[r2SCAN molecular dynamics] initially bare Al(111), then modified (added F: 3.6 per nm²), recoil ejection of AlF from the surface, kick along the outward normal to the group AlF as a whole, which has 3 Al-Al and 2 Al-F bonds to the surface and whose Al lies 1.57 Å below the highest atom, 0.83 nm² cell at 0 K (remark: not checked against measurements): outward kinetic energy left to the AlF once it has escaped (estimated after a recoil of 5.645 eV) = 0.18 eV
[LAK with a full core hole on r2SCAN geometries] amorphous oxide of In and Ga in the atomic ratio 1:1, O atom (neighbours Ga at 1.85 Å (which has 4 O), In at 2.15 Å (5 O), In at 2.22 Å (6 O), In at 2.23 Å (5 O); 1.47 Å from the defect) at an O vacancy (charge +2; the missing O was bonded to 3 In and 1 Ga; nearest metals In at 2.0 Å, In at 2.1 Å, Ga at 2.3 Å, In at 2.5 Å and Ga at 3.3 Å), broadened by 1 eV, energy scale aligned to the experimental peak of ZnO (remark: such values missed their lab check; a learned potential made the glass): onset of the O K-edge absorption (where the cross-section reaches 0.25 Mb) = 531.99 eV, centroid of the O K-edge absorption (over 528 to 548 eV) = 538.80 eV, peak energy of the O K-edge absorption (1st of 3 peaks) = 533.7 eV, peak energy of the O K-edge absorption (2nd of 3 peaks) = 539.3 eV, peak energy of the O K-edge absorption (3rd of 3 peaks) = 543.9 eV
[r2SCAN meta-GGA] hafnium zirconate in Cmmm, No. 65, indium substitutional on zirconium: Bader charge of the In atom (defect charge +1) = 1.98 e
[RPBE on rescaled r2SCAN geometries] CuAl2 in I4/mcm, free-standing 1.1 nm thick (100) film, 11 atomic layers, both faces Al-terminated and cut 1.09 Å above the next Al layer, with 3.5 H atoms/nm² adsorbed in an ordered layer on the top face (remark: partly reconstructed from the ideal cut): density of states at the Fermi level (per atom of the conductor) = 0.372 states/(eV atom)
[ωB97M-V//r2SCAN+rVV10] ZnF2(110), reaction Zn(dmae)2* → Zn vacancy + Zn(dmae)2(g) (dmae = 2-dimethylaminoethoxide) at a top Zn atom (originally bonded to 5 F), 1.65 nm² cell (remark: not checked against measurements; a state may be metastable): desorption energy of the etch product = 5.39 eV
[rev-vdW-DF2] surface step CH2CH(O)CCH* + O* → CHCCH(CH)O* + OH* on the (100) face of iridium: C-H distance in the transition state (breaking bond) = 1.35 Å, H-O distance in the transition state (forming bond) = 1.36 Å, magnitude of the transition state's imaginary frequency (rigid slab) = 1514 cm-1, net Bader charge on the adsorbate in the transition state = -1.56 e, zero-point correction to the forward barrier = -0.20 eV
[CCSD(T)//ωB97X-D3(BJ)] MoO2Cl(OH2) + Cl channel of gas-phase MoO2Cl2(OH2) dissociation (remark: not checked against measurements; some of this molecule's thresholds have a large triples correction): bond dissociation energy at 0 K = 3.61 eV
[HSE06 hybrid DFT] monoclinic hafnium(IV) oxide in P2_1/c, No. 14, pair made of a tin substitutional on hafnium and a strontium substitutional on hafnium, charge -1, spin 1/2, about C1 symmetry, nucleus: Sn with 6 O at 1.99 to 2.14 Å, part of the defect, 2.78 Å from the atom with the most spin (remark: this charge is never the stable one; the isotropic part lacks core polarization): isotropic ¹¹⁹Sn hyperfine coupling a = 113 MHz, axial ¹¹⁹Sn hyperfine coupling b (A∥ = a + 2b) = 4.84 MHz